Within HSE06, Cl$_6$K$_2$Pu in P$\bar{3}$m1 (remark: doubtful) is found to have an electron effective mass m* of 3.26 m0.

Pb2MgSTeSe in Cm was studied in r2SCAN (remark: doubtful), where its electron effective mass m* equals 0.29 m0.

BiHMgRa in P3m1 was studied in PBEsol, where its electron effective mass m* equals 0.23 m0.

Within LDA, ordered ZnSe$_{0.2}$Te$_{0.8}$ in I$\bar{4}$m2 is found to have an electron effective mass m* of 0.07 m0.